First-principles data

formula, symmetry, system, theory, remark, result
H loss from CH2CH* to give C2H2* and H* on the Si-terminated (10-11) facet of hexagonal-phase MoSi2, -, -, harmonic transition-state theory on rev-vdW-DF2, "this method missed its lab check on barriers; the saddle has no imaginary mode on a rigid slab; the barrier may be too low, as DFT didn't follow the whole path", "log10(k_1/s⁻¹), forward step, T = 200 °C 6.0; log10(k_1/s⁻¹), forward step, T = 300 °C 7.2; log10(k_1/s⁻¹), forward step, T = 400 °C 8.0; log10 of the reverse reaction rate per site in s⁻¹ at unit coverages and 300 °C 5.1"
α-quartz silica, P3_221, "Pb_Si defect, in its lowest form at each charge", DD-r2SCAN, the supercell may bias an open shell's anisotropy; not checked against measurements, "lowest principal value of the force dipole tensor at defect charge q = -1, Fermi level at the top of the valence band (positive when it dilates the crystal) 0.7 eV; middle of the three eigenvalues of the elastic dipole P, charge state q = -1, Fermi level pinned at the VBM, P > 0 for expansion 8.5 eV; maximum eigenvalue of the elastic dipole tensor P_ij for q = -1 and E_F = E_VBM (positive = expansive) 10.8 eV"
wurtzite Al0.67Sc0.33N(0001) film sandwiched between two V(001) electrodes under short-circuit boundary conditions, -, "8 cation planes thick, ordered alloy with zigzag chains of the rarer cation, bcc V strained to fit the film, single domain", RPBE on r2SCAN+rVV10 geometries, "the same calculation in r2SCAN+rVV10 missed its lab check; the electrode is strained by up to 5.4%; an interface reacted; a band edge is near the Fermi level in r2SCAN+rVV10, so carriers may spill into the film; includes any change in the interface's bonding", ferroelectric modulation of the electron barrier height (polarisation away from minus towards the electrode) 0.76 eV
4H-silicon carbide, -, "O_i–N_C pair, in its lowest form at each charge", r²SCAN, not checked against measurements, "lowest principal value of the force dipole tensor at defect charge q = -1, Fermi level at the top of the valence band (positive when it dilates the crystal) 9.3 eV; middle of the three eigenvalues of the elastic dipole P, charge state q = -1, Fermi level pinned at the VBM, P > 0 for expansion 10.0 eV; maximum eigenvalue of the elastic dipole tensor P_ij for q = -1 and E_F = E_VBM (positive = expansive) 12.2 eV"
"loss of one I atom from adsorbed AlH3I to the Cu(111) surface, leaving AlH3* and I*", -, -, harmonic transition-state theory on r2SCAN+rVV10//rev-vdW-DF2, the same calculation in rev-vdW-DF2 missed its lab check on barriers, log10 of the reverse reaction rate per site in s⁻¹ at unit coverages and 300 °C 10.1
a-HfO2 with 6.7 F/nm², -, "ligand transfer F* + In(CH3)3 → CH3* + InF(CH3)2, which hands CH3 to a top Hf atom (originally bonded to 5 F and 1 O), 1.19 nm² cell", r2SCAN+rVV10, "this method missed its lab check on barriers; a higher saddle may lie on the way; a lower path may exist; one patch of a glass that a learned potential made; the barrier may be largely the molecule's release from another site; the ligand ends on another atom; the surface is metastable, as it has a lower form", overall barrier including desorption (largest rise from any state to a later one) 2.45 eV
gaseous TaF2Cl2, -, name: dichlorodifluorotantalum, ωB97X-D3(BJ), -, zero-point vibrational energy 0.178 eV; harmonic frequency of the softest vibrational mode 76 cm-1; highest harmonic vibrational frequency 686 cm-1
the reactant complex of the gas-phase oxygen transfer Co(CO)3 + N2O → CoO(CO)3 + N2, -, doublet, PW6B95-D3(BJ)//ωB97X-D3(BJ), not checked against measurements; spin-contaminated, ΔH(298 K) relative to separated reactants -20.8 kJ/mol
AlH3 adsorbed on CoAl(110) exposing both Al and Co atoms, -, -, rev-vdW-DF2, this method missed its lab check on binding energies, "ΔG_ads (harmonic approximation, 200 °C, 10 Pa) -2.48 eV; ΔG_ads (harmonic approximation, 300 °C, 10 Pa) -2.25 eV; ΔG_ads (harmonic approximation, 400 °C, 10 Pa) -2.02 eV"
5L-WSe2 in the AbA/CaC/AbA/CaC/AbA configuration, -, "sites lettered from the bottom, anions in capitals", optB86b-vdW, not checked against measurements, VBM energy with the top-side vacuum level set to zero -5.075 eV; E_CBM w.r.t. the vacuum above the top surface -3.987 eV
SiH2I2 adsorbed on amorphous InGaZnO4 with 6.9 OH per nm², -, "coverage 0.86 per nm², intact", r2SCAN+rVV10, "one small patch, and a learned potential made the glass; the surface is metastable, as it has a lower form; at best metastable, as a reacted form is lower in r2SCAN+rVV10", "total Bader charge summed over the adsorbate atoms, net of nuclear charge 0.08 e; change in vacuum level on adsorption 0.41 eV"
a-InGaZnO (In:Ga:Zn = 4:2:3), -, "Zn atom (bonded to 4 O; to 5 O without the defect; 3.96 Å from the defect) at interstitial H (charge -1; as a hydroxyl; nearest metals In at 2.3 Å, Zn at 2.5 Å, In at 2.6 Å, Zn at 2.8 Å and In at 2.9 Å)", HSE06 on r2SCAN geometries, "such values missed their lab check; a learned potential made the glass; metals trap two of the electrons, and in HSE06 such forms are almost never as stable as charge +1; includes a lasting rearrangement of the glass; the sign means little, as η is near 1", C_Q(⁶⁷Zn) -19.6 MHz
wurtzite ZnO with 75% Mg on the cation sublattice, -, "stress-free, one quasi-random Mg36Zn12O48 cell", PBEsol, the same calculation in r2SCAN+rVV10 missed its lab check, high-frequency dielectric constant perpendicular to the c axis 3.35; ε_zz^∞ (z ∥ c) 3.45
Rh(cod)Cp adsorbed on Rh(111), -, "cod: 1,5-cyclooctadiene", detailed balance with unit sticking on r2SCAN+rVV10//rev-vdW-DF2, the same calculation in rev-vdW-DF2 missed its lab check on binding energies; the slab's lower magnetic state isn't used, lg(k_des/s⁻¹) at T = 200 °C -2.5; lg(k_des/s⁻¹) at T = 300 °C 1.0; lg(k_des/s⁻¹) at T = 400 °C 3.5
rutile TiO2 with 1 Sc for Ti and 1 interstitial H in 16 formula units, -, "lowest arrangement found, stress-free, space group P1, the ideal rutile cell's axes a ≤ b", PBEsol on r2SCAN+rVV10 geometries, this method missed its lab check; the rutile cell can't hold a distortion that may lower it, optical dielectric constant along the a axis 6.91; optical dielectric constant along the b axis 6.96; high-frequency relative permittivity parallel to the c axis 8.21
tetragonal (P4mm) PbZr0.5Ti0.5O3(001) sandwiched between SrO-terminated SrRuO3(001) electrodes under short-circuit conditions, -, "17 cation planes thick, ending in (Zr,Ti)O2, ordered alloy, cubic perovskite SrRuO3 strained to fit the film, abrupt single-domain model", RPBE on r2SCAN+rVV10 geometries, "not checked against measurements; sensitive to spin; a band edge is near the Fermi level in r2SCAN+rVV10, so carriers may spill into the film", electric field across the film thickness (negative when opposing the polarisation) -5.5 MV/cm